According to r2SCAN+rVV10 with HSE06 band edges, a hcp Os(10$\bar{1}$0) contact on rock-salt LiH(100) (remark: this method failed a lab check: a barrier's change between two metals on one substrate) has an electron barrier of 0.826 eV and a hole barrier of 3.14 eV.
At the r2SCAN+rVV10 with HSE06 band edges level, tetragonal ScVO$_4$(100) on top of tetragonal SnO$_2$(110) shows a valence offset (film less substrate) of -0.151 eV and a conduction offset (film less substrate) of 1.14 eV.
At the r2SCAN+rVV10 with HSE06 band edges level, ε-GaSe(0001) on top of rhombohedral CaUO$_4$(01$\bar{1}$2) shows a valence offset (film less substrate) of 1.72 eV and a conduction offset (film less substrate) of -0.0888 eV.
According to r2SCAN+rVV10, 1L WSe$_2$ supported on Fe(110) has a unrelaxed work of separation of 1.17 J/m², a spacing of 2.36 Å, a work function of the contact of 4.92 eV and a change of vacuum level on adding the sheet of -0.672 eV.
At the r2SCAN+rVV10 level, P-3m1 Ac2O3(0001) on I-42d SiO2(001) shows a shortest distance across of 1.60 Å and an interface dipole of -3.89 eV.
At the r2SCAN+rVV10 level, a film of tetragonal MgF$_2$(110) on tetragonal SnO$_2$(101), lattice match 4 shows a work of separation of 1.46 J/m², a shortest distance across of 1.96 Å and an interface dipole of -0.152 eV.
According to r2SCAN with hybrid band edges, amorphous Ga$_{0.8}$Sr$_{0.2}$O$_{1.4}$ in contact with GaN (remark: a learned potential made the glass; this method failed a lab check: barrier for electrons) has an electron barrier of 0.726 eV.
At the r2SCAN+rVV10 level, a film of D03 LaMg$_3$(100) on α-Po(100) shows a work of separation of 1.99 J/m², a shortest distance across of 2.92 Å and a contact potential of -1.55 eV.
According to r2SCAN+rVV10, 1L HfSe$_2$ supported on Ca$_2$N has a unrelaxed work of separation of 1.75 J/m², a spacing of 2.51 Å, a work function of the contact of 3.57 eV and a change of vacuum level on adding the sheet of 1.12 eV.
At the r2SCAN+rVV10 with HSE06 band edges level, cubic Cs$_2$SnCl$_6$(110) on top of cubic GaSb(110) shows a valence offset (film less substrate) of -3.72 eV and a conduction offset (film less substrate) of -0.415 eV.
According to r2SCAN+rVV10 with HSE06 band edges, R-3m Sr2NBr(10-14) on P-42m AgIn5Se8(001) has a valence offset (film less substrate) of 0.828 eV and a conduction offset (film less substrate) of 2.53 eV.
According to HSE06+SOC, the SiGe (56.25% Ge)–SiGe (40.625% Ge) heterointerface, pseudomorphic on Si$_{0.5}$Ge$_{0.5}$(110) has an electron barrier from the first layer into the second of -0.0787 eV, a hole barrier from the first layer into the second of 0.128 eV, a calculated first layer's gap of 0.953 eV and a calculated second layer's gap of 1.00 eV.
According to DFT (r2SCAN), tetragonal FeCo$_3$Al$_2$ [P4/mmm] has an energy of formation of -0.42 eV/atom.
At the r2SCAN+rVV10 with HSE06 band edges level, the WTe$_2$/GaGeTe vdW heterojunction (remark: this method failed a lab check: barrier for holes) shows a hole barrier from the lower sheet into the upper of -0.603 eV.
According to r2SCAN+rVV10 with HSE06 band edges, orthorhombic KCuO$_2$(010) on top of cubic CaSe(100) has a valence offset (film less substrate) of 0.0309 eV and a conduction offset (film less substrate) of 0.127 eV.
At the r2SCAN+rVV10 level, a film of hexagonal Ti$_2$InN(0001) on hexagonal SrP(10$\bar{1}$0) (remark: this method failed a lab check: work of separation) shows a work of separation of 2.52 J/m².
At the r2SCAN+rVV10 level, a film of CsCl-type TmTl(110) on bcc Cs(110) shows a work of separation of 0.621 J/m², a shortest distance across of 3.61 Å and a contact potential of 1.76 eV.
At the r2SCAN+rVV10 level, a film of cubic ScSe(100) on cubic ZnGa$_2$O$_4$(100) shows a shortest distance across of 1.92 Å and an interface dipole of -1.63 eV.
According to DFT (r2SCAN), amorphous Hf$_2$Tm$_2$O$_7$ in contact with GaN (remark: a learned potential made the glass) has an insulator density of 9.10 g/cm³ and an insulator's optical permittivity of 3.95.
According to r2SCAN+rVV10, the monoclinic InGa$_2$N$_3$(0 1 0) surface [Cm] has an ionization energy of 5.69 eV.
According to r2SCAN+rVV10, a film of fcc Al(111) on rhombohedral YOF(0001) has a shortest distance across of 1.92 Å and an interface dipole of 0.870 eV.
According to r2SCAN+rVV10 with HSE06 band edges, tetragonal BiOF(001) on top of hexagonal GaS(0001) has a valence offset (film less substrate) of -1.31 eV and a conduction offset (film less substrate) of 0.611 eV.
According to r2SCAN+rVV10, P63/mmc Ti(0001) on P-3m1 ZrTe2(0001) has a work of separation of 1.95 J/m², a shortest distance across of 2.68 Å and a contact potential of -0.321 eV.
At the DFT (r2SCAN) level, tetragonal TcCoAl [I4mm] shows a volume of 12.7 Å³/atom.